Simulation summary

[PET-OMAD-S (machine-learned potential)] ZrS2 (zirconium(IV) sulfide), two-dimensional structure: in-plane ⟨Y2D⟩ = 67.87 N/m
[GW (G0W0 from PBE)] RbF (Fm-3m): computed E_gap = 9.31 eV [observed: band gap = 10.3 eV (NaCl structure)]